| compound | space group | system | theory | result |
|---|---|---|---|---|
| Zr3VTe8 (zirconium vanadium telluride) | R-3m | Sb_Te center (next to 1 V and 2 Zr), 1 of 16 replaced | rVV10 | density of states within about 0.4 eV of the Fermi level 0.528 states/eV per atom; spin polarisation near the Fermi level 31.98 %; net spin moment of the cell 2.31 μB; largest spin moment on one atom 1.670 μB |
| Sc3Pd2Al3Si (scandium palladium aluminum silicide) | P31m | Ag_Pd center, 1 of 12 replaced | r2SCAN+SOC | density of states within about 0.4 eV of the Fermi level 0.456 states/eV per atom |
| Nb-V-Au compound NbV3Au2 | Amm2 | - | r²SCAN | density of states within about 0.4 eV of the Fermi level 0.778 states/eV per atom; shear modulus (Hill average) 58.17 GPa; Young's modulus (Hill average) 158.4 GPa; energy of mixing from Nb2Au and V2Au in the Fmmm structure 17.06 meV/atom; Poisson's ratio (Hill average) 0.361; longitudinal speed of sound in a polycrystal 4.822 km/s |
| alpha-Nb2C | Pnma | Pb_Nb center (site 2 of 2), 1 of 16 replaced | HSE06 | density of states within about 0.4 eV of the Fermi level 0.279 states/eV per atom |